RPBE on r2SCAN+rVV10 geometries run on ferroelectric Pca2_1 Hf0.5Zr0.5O2(001) film sandwiched between Mo(110) electrodes under short-circuit conditions, 8 cation planes thick, ordered alloy, bcc Mo strained to fit the film, single domain, polarization counted from cubic fluorite, with Sn in place of all the outermost cations at its top interface, polarized toward the top interface (remark: not checked against measurements; an interface reacted) finished: shift of the top interface's electron barrier from the stoichiometric interface's = 0.25 eV